Simulation summary

Within r²SCAN+rVV10, the reaction C2H5* → H* + C2H4(g) (β-hydride elimination; the group's β H atom goes to a surface As atom that is bonded to its site) at two atoms of one trimer (As-C2H5 and bare As) on otherwise clean GaAs(111)B-2×2 (in-plane supercell area 1.66 nm²) (remark: other bonds change too; the saddle covers only part of the step; the surface rearranged as it relaxed) is found to have a H-As distance at the transition state (a bond that the reaction forms) of 1.72 Å, a C-H distance at the transition state (a bond that the reaction breaks) of 1.49 Å, a As-C distance at the transition state (a bond that the reaction breaks, shorter of two) of 3.55 Å, a As-C distance at the transition state (a bond that the reaction breaks, longer of two) of 3.90 Å and a lower bound on the transition state's imaginary frequency of 1140 cm-1.